r²SCAN+U run on ZnNiP4O12 [C2/c], evaluated at temperature T = 600 K finished: percentage contribution of four-phonon processes to the scattering of heat-carrying phonons = 21, wave-like tunneling share of κ_L in percent = 41
r²SCAN run on SrMg(CO3)2 [R-3], evaluated at temperature T = 300 K finished: percentage contribution of four-phonon processes to the scattering of heat-carrying phonons = 16, wave-like tunneling share of κ_L in percent = 13
r²SCAN+rVV10 run on Sr(H2PO2)2 [C2/c], evaluated at temperature T = 300 K finished: percentage contribution of four-phonon processes to the scattering of heat-carrying phonons = 9, wave-like tunneling share of κ_L in percent = 7
r²SCAN run on Ti6O11(OH)2 [C2/m], evaluated at temperature T = 300 K finished: percentage contribution of four-phonon processes to the scattering of heat-carrying phonons = 7, wave-like tunneling share of κ_L in percent = 10
r²SCAN+U run on CsFe(SO4)2 [P-3], evaluated at temperature T = 300 K finished: percentage contribution of four-phonon processes to the scattering of heat-carrying phonons = 15, wave-like tunneling share of κ_L in percent = 11
r²SCAN+U run on CaNiP4O12 [C2/c], at 300 K finished: percentage contribution of four-phonon processes to the scattering of heat-carrying phonons = 11, wave-like tunneling share of κ_L in percent = 18
r²SCAN run on AgSn4(PO4)6 [P-1], evaluated at temperature T = 300 K finished: percentage contribution of four-phonon processes to the scattering of heat-carrying phonons = 13, wave-like tunneling share of κ_L in percent = 23
r²SCAN run on TiSnO4 [I41md], at 300 K finished: percentage contribution of four-phonon processes to the scattering of heat-carrying phonons = 28, wave-like tunneling share of κ_L in percent = 25
r²SCAN run on cubic double perovskite Sr2AlNbO6, evaluated at temperature T = 600 K finished: percentage contribution of four-phonon processes to the scattering of heat-carrying phonons = 26, wave-like tunneling share of κ_L in percent = 23
r²SCAN run on Cs3(B12H12)Br [R-3m], evaluated at temperature T = 300 K finished: percentage contribution of four-phonon processes to the scattering of heat-carrying phonons = 12, wave-like tunneling share of κ_L in percent = 14
r²SCAN run on SrSO4 [P6422], evaluated at temperature T = 600 K finished: percentage contribution of four-phonon processes to the scattering of heat-carrying phonons = 16, wave-like tunneling share of κ_L in percent = 23
r²SCAN+U run on Sr2Co(BO3)2 [C2/m], evaluated at temperature T = 300 K finished: percentage contribution of four-phonon processes to the scattering of heat-carrying phonons = 7, wave-like tunneling share of κ_L in percent = 10